Calculated properties

formula; space group; system; functional; remark; E_form [eV]
Sr₂MgPt₄Ga₃; P-4m2, No. 115; neutral Pt antisite on the Mg site (PtMg), 40-atom supercell, elemental reference states; r²SCAN+SOC; doubtful: it includes the strain energy of another functional's geometry; 0.7
TaSe2H; R3m; neutral Ta vacancy, 28-atom cell, from the pure elements; HSE06+D3(BJ); doubtful: it includes the strain energy of another functional's geometry; 9.0
RuAl₆Si₂; P31m, No. 157; neutral Al antisite on the Si site (AlSi), 27-atom supercell, elemental reference states; DFT-PBEsol; -; 0.5
Sr₂Ag₃AlSn₄; P-4m2, No. 115; neutral Sn vacancy (VSn) (site 3 of 3), 30-atom supercell, elemental reference states; PET-OMat-S (machine-learned potential); -; 1.2
Y2CoNiO6; R-3; neutral Co-on-Y antisite, 40-atom cell, from the pure elements; DFT-PBEsol; doubtful; 7.6
TiMnRuSi; F-43m, No. 216; neutral Ru antisite on the Ti site (RuTi), 32-atom supercell, elemental reference states; DFT-PBEsol; -; 2.1
MgLa₂Rh₃Ge₄; P-4m2, No. 115; neutral Rh antisite on the Ge site (RhGe) (site 1 of 3), 30-atom supercell, elemental reference states; optB88-vdW; doubtful: it includes the strain energy of another functional's geometry; 1.0
Sb₂SSeTe; -; neutral Se antisite on the S site (SeS) (site 2 of 2) in a sheet, 20-atom supercell, elemental reference states; PET-MAD-S 1.6 (machine-learned potential); -; 0.0